MgAl2SiN4 [Pmn2_1, orthorhombic]; DD-r2SCANH; DD-r2SCANH minimum direct gap minus fundamental gap: 0.13 eV
Mg2NiCuSnSb [R3m, rhombohedral]; r2SCAN+rVV10; formation energy per atom: -0.31 eV/atom
Li8Al16Nb5V3N32 [P1, triclinic]; SCAN; total magnetic moment per atom: 0.00 μ_B/atom
Zn(OH)2·H2O [P1, triclinic]; r2SCAN meta-GGA; cell volume per atom: 9.6 A^3/atom
KCo4Te4 [Amm2]; r2SCAN meta-GGA; cell volume per atom: 28.0 A^3/atom
TaW2GeSi5 [P4/nmm]; Meep, on r2SCAN; wire-grid transmittance T at λ = 365 nm: 57 %
Na2PtIn [P6_3/mmc, hexagonal]; r2SCAN meta-GGA; cell volume per atom: 22.4 A^3/atom
Li3Y3Se2O12 [Ia-3d, cubic]; HSE06 hybrid DFT; calculated E_gap: 4.87 eV
TiMo2C2 [P-3m1, trigonal]; anisotropic Eliashberg theory in r2SCAN; anisotropic Eliashberg Tc with the r2SCAN functional (incl. SOC correction, if any): 1.2 K
Hg2CdZnSe4 [P-42m, tetragonal]; HSE06 hybrid DFT; calculated minimum vertical gap between the valence and conduction bands: 0.79 eV
Cs4HfZnBi2Te2 [Pccm, orthorhombic]; r2SCAN meta-GGA; shear modulus: 5 GPa; Young's modulus: 14 GPa
ErSiS [P3m1, trigonal]; r2SCAN meta-GGA; incompressibility: 100 GPa
Nb4Be2C5 [P-3m1]; r2SCAN meta-GGA; total magnetic moment per atom: 0.00 μ_B/atom
TiTa2W3RuOs2Sn [P4/nmm, tetragonal]; r2SCANh; cell volume per atom: 15.8 A^3/atom
Nb4CN2 [Cmmm]; r2SCAN meta-GGA; cell volume per atom: 12.1 A^3/atom
In3O3(BO3) [P6_3/m, hexagonal], (11-20)-oriented surface; r2SCAN meta-GGA (remark: perhaps lowered by a distortion); surface energy per unit area: 1.14 J m⁻²
KGa5SnP6 [P3m1, trigonal], (0001)-oriented surface; r2SCAN meta-GGA (remark: may be polar); surface energy per unit area: 0.61 J m⁻²
geikielite (MgTiO3) [R-3]; HSE06 hybrid DFT; calculated minimum vertical gap between the valence and conduction bands: 5.33 eV; vs observed: band gap = 3.7 eV (geikielite)
Cs4TeI2 [Cmmm, orthorhombic]; r2SCAN meta-GGA; incompressibility: 5 GPa
NaNb2O4F2 [P3_221, trigonal]; r2SCAN meta-GGA; theoretical density: 4.22 g cm⁻³; cohesive energy (E_coh): 5.94 eV/atom; total DOS at the Fermi energy: 0.283 per eV per atom
K3Na2AlGe2S8 [P1, triclinic]; HSE06 hybrid DFT; calculated minimum vertical gap between the valence and conduction bands: 3.88 eV
NdZrCrB6 [Pbam, orthorhombic], (231)-oriented surface; r2SCAN meta-GGA; surface energy per unit area: 2.50 J m⁻²
Cs2VSe3 [Cmcm, orthorhombic]; r2SCAN meta-GGA; theoretical density: 4.43 g cm⁻³; formation energy with respect to competing phases: 27 meV/atom; cohesive energy (E_coh): 3.54 eV/atom
BaSrPH [P2_1/c, monoclinic], (100)-oriented surface; r2SCAN+rVV10; surface energy per unit area: 0.72 J m⁻²
Li2In3Sn3 [Imm2, orthorhombic], (110)-oriented surface; r2SCAN meta-GGA; WF: 3.80 eV
NdTiNbO6 [P2_1/c, monoclinic]; r2SCANh (remark: 4f levels left out); calculated minimum vertical gap between the valence and conduction bands: 4.72 eV; calculated E_gap with SO coupling: 4.72 eV
MgZn3N2I2 [Pbca], (011) surface; r2SCAN+rVV10; surface energy per unit area: 0.66 J m⁻²
LaNbO3(TeO3) [P-1, triclinic]; Boltzmann equation in r2SCAN; proportion of κL due to wave-like phonon tunnelling at room temperature (Boltzmann equation, r2SCAN): 16.41 %; lattice thermal conductivity anisotropy ratio κ_max/κ_min at room temperature (BTE, r2SCAN): 1.78; lattice contribution to the thermal conductivity along the least conducting axis at room temperature, calculated by solving the BTE with the r²SCAN functional: 2.14 W/(m·K); mean phonon Γ/ω at room temperature (r2SCAN BTE): 2.12 %; r2SCAN direction-averaged lattice thermal conductivity κL at room temperature: 3 W/(m·K)
Be10O7N2 [P3m1]; r2SCAN meta-GGA; shear modulus: 169 GPa; Young's modulus: 404 GPa
K3NaMo2O8 [P-3m1], (10-10) surface; r2SCAN+rVV10; surface energy per unit area: 0.49 J m⁻²
Ni2GeSb [P-6m2, hexagonal]; DFT (PBEsol); cell volume per atom: 15.2 A^3/atom
scandium tellurate [P4_2/mnm, tetragonal], (110)-oriented surface; r2SCAN meta-GGA; surface energy per unit area: 1.20 J m⁻²